DFT results

MoIr3 in P63/mmc / HSEsol / average DOS within approximately ±0.4 eV of the Fermi level 0.450 states/eV per atom
Hf3 Pd2 Si4 Ta1 in Cm, no. 8 / r2SCAN / average DOS within approximately ±0.4 eV of the Fermi level 0.441 states/eV per atom / highest Γ-point phonon frequency of the simulation cell 486.2 cm^-1 / enthalpy of mixing ΔH$_{mix}$ from the Immm end members Hf$_2$PdSi$_2$ and Ta$_2$PdSi$_2$ -3.344 meV per atom
TaTi5C4Si2 in P3m1 / AM05 / average DOS within approximately ±0.4 eV of the Fermi level 0.308 states/eV per atom
Cd2 Ru1 Zn3 in R$\bar{3}$m, no. 166 / vdW-DF-cx / average DOS within approximately ±0.4 eV of the Fermi level 0.399 states/eV per atom
L10 ZnPt / WC / average DOS within approximately ±0.4 eV of the Fermi level 0.220 states/eV per atom
CoAl5 in I4/mcm / WC / average DOS within approximately ±0.4 eV of the Fermi level 0.330 states/eV per atom
Co1 Pb1 Sn1 in Ima2, no. 46 / r2SCAN / average DOS within approximately ±0.4 eV of the Fermi level 0.654 states/eV per atom / highest Γ-point phonon frequency of the simulation cell 186.5 cm^-1
TiMo$_2$AlC$_2$ MAX phase / PBEsol / average DOS within approximately ±0.4 eV of the Fermi level 0.437 states/eV per atom / shear modulus (VRH average) 139.7 GPa / aggregate Young's modulus Y (VRH) 349.6 GPa / C11 410.5 GPa / C12 158.4 GPa / C13 145.9 GPa
Mo2 Pt1 Ta1 in Ama2, no. 40 / PBEsol / average DOS within approximately ±0.4 eV of the Fermi level 1.023 states/eV per atom / shear modulus (VRH average) 105.8 GPa / aggregate Young's modulus Y (VRH) 280.8 GPa / highest Γ-point phonon frequency of the simulation cell 285.2 cm^-1 / Voigt-Reuss-Hill Poisson ratio ν$_{VRH}$ 0.327 / speed of sound (longitudinal, polycrystalline) 5.248 km s⁻¹
W3SnSe4Te4 in Pmm2, on the lattice of W3VSe4Te4 / TM / average DOS within approximately ±0.4 eV of the Fermi level 0.379 states/eV per atom
Ba1 Pd1 Si1 Zn1 in R3m, no. 160 / WC / average DOS within approximately ±0.4 eV of the Fermi level 0.528 states/eV per atom
Mo1 S4 Zr1 in Pmmn, no. 59, under uniaxial strain of +2.4% in the [100] direction / rVV10 / average DOS within approximately ±0.4 eV of the Fermi level 0.620 states/eV per atom / strain-induced change in total energy 4.908 meV per atom / uniaxial stress (tension positive) 2.890 GPa
Al1 Co1 Ni1 Rh1 in Pmmm, no. 47 / N12 / average DOS within approximately ±0.4 eV of the Fermi level 1.304 states/eV per atom / DOS spin polarization near E$_F$ -30.07 % / largest on-site spin moment 1.110 Bohr magnetons
Mn2W in I4/mmm / r2SCAN / average DOS within approximately ±0.4 eV of the Fermi level 0.787 states/eV per atom / DOS spin polarization near E$_F$ -40.43 % / highest Γ-point phonon frequency of the simulation cell 288.1 cm^-1 / largest on-site spin moment 3.075 Bohr magnetons
Ta10 V1 Zr1 in C2/m, no. 12 / PBEsol / average DOS within approximately ±0.4 eV of the Fermi level 1.421 states/eV per atom
Ni6 Sc4 Ti1 V1 in C2/m, no. 12, at p = 15 GPa / BEEF-vdW / average DOS within approximately ±0.4 eV of the Fermi level 0.982 states/eV per atom
RuGa2 in P4/mmm / HSE06 / average DOS within approximately ±0.4 eV of the Fermi level 0.289 states/eV per atom / shear modulus (VRH average) 75.97 GPa / aggregate Young's modulus Y (VRH) 194.7 GPa / highest Γ-point phonon frequency of the simulation cell 319.3 cm^-1 / Voigt-Reuss-Hill Poisson ratio ν$_{VRH}$ 0.281 / speed of sound (longitudinal, polycrystalline) 5.592 km s⁻¹
Ir1 Ru1 Sc2 in P4/mmm, no. 123 / PBEsol / average DOS within approximately ±0.4 eV of the Fermi level 0.526 states/eV per atom / shear modulus (VRH average) 78.71 GPa / aggregate Young's modulus Y (VRH) 204.8 GPa / highest Γ-point phonon frequency of the simulation cell 295.2 cm^-1 / enthalpy of mixing ΔH$_{mix}$ from the Pm$\bar{3}$m end members ScIr and ScRu -39.47 meV per atom / Voigt-Reuss-Hill Poisson ratio ν$_{VRH}$ 0.301
Hf3 Pd2 Sb6 Ta1 in Fmm2, no. 42 / r2SCAN+SOC / average DOS within approximately ±0.4 eV of the Fermi level 0.487 states/eV per atom / enthalpy of mixing ΔH$_{mix}$ from the P$\bar{4}$m2 end members Ta$_2$PdSb$_3$ and Hf$_2$PdSb$_3$ 2.383 meV per atom
Nb3Sb in Pm-3n / PBEsol / average DOS within approximately ±0.4 eV of the Fermi level 0.742 states/eV per atom / shear modulus (VRH average) 90.88 GPa / aggregate Young's modulus Y (VRH) 234.9 GPa / C11 340.5 GPa / C12 112.7 GPa / C44 78.11 GPa
O8 P2 Sr1 Ta1 in C2/m, no. 12, biaxial ε$_∥$ = -2%, (001) plane / HSE06 / average DOS within approximately ±0.4 eV of the Fermi level 0.169 states/eV per atom / strain-induced change in total energy 3.736 meV per atom / mean in-plane stress (negative in compression) -2.287 GPa
Nb2 Ru3 Y1 in P4/mmm, no. 123 / r2SCAN / average DOS within approximately ±0.4 eV of the Fermi level 0.760 states/eV per atom
Pt1 Ru1 Si2 Zr2 in Pmn2$_1$, no. 31 / r2SCAN / average DOS within approximately ±0.4 eV of the Fermi level 0.532 states/eV per atom / shear modulus (VRH average) 106.4 GPa / aggregate Young's modulus Y (VRH) 270.7 GPa / Voigt-Reuss-Hill Poisson ratio ν$_{VRH}$ 0.272 / speed of sound (longitudinal, polycrystalline) 6.096 km s⁻¹ / aggregate shear-wave velocity V$_S$ 3.413 km s⁻¹
ScMnFe4 in F-43m / GAM / average DOS within approximately ±0.4 eV of the Fermi level 1.342 states/eV per atom / DOS spin polarization near E$_F$ -76.82 % / largest on-site spin moment 3.816 Bohr magnetons
Au1 In4 in Ccce, no. 68 / HISS / average DOS within approximately ±0.4 eV of the Fermi level 0.330 states/eV per atom
Br3 I1 O1 Tl1 W1 in Cm, no. 8 / HSE06 / average DOS within approximately ±0.4 eV of the Fermi level 0.370 states/eV per atom
HfZrTiN3 in P-3m1 / WC / average DOS within approximately ±0.4 eV of the Fermi level 0.347 states/eV per atom
Nb3 Ta1 V1 in Cm, no. 8 / r2SCAN / average DOS within approximately ±0.4 eV of the Fermi level 1.411 states/eV per atom / highest Γ-point phonon frequency of the simulation cell 200.2 cm^-1 / enthalpy of mixing ΔH$_{mix}$ from the I4/m end members TaNb$_4$ and TaV$_4$ 34.73 meV per atom
O2 Pb3 Y6 in I4/mmm, no. 139 / LDA / average DOS within approximately ±0.4 eV of the Fermi level 0.513 states/eV per atom / shear modulus (VRH average) 43.49 GPa / aggregate Young's modulus Y (VRH) 111.0 GPa / C11 140.8 GPa / C12 66.72 GPa / C13 44.06 GPa
MnP-type nickel monosilicide in Pnma, no. 62 / MS-B86bl / average DOS within approximately ±0.4 eV of the Fermi level 0.270 states/eV per atom
Ge2 In2 Te7 in Fd$\bar{3}$m, no. 227 / SCAN / average DOS within approximately ±0.4 eV of the Fermi level 0.809 states/eV per atom
As1 Ga2 In1 N2 in Cm, no. 8 / r2SCAN / average DOS within approximately ±0.4 eV of the Fermi level 0.036 states/eV per atom / highest Γ-point phonon frequency of the simulation cell 603.1 cm^-1 / enthalpy of mixing ΔH$_{mix}$ from the Imm2 end members In$_3$N$_2$As and Ga$_3$N$_2$As -1.582 meV per atom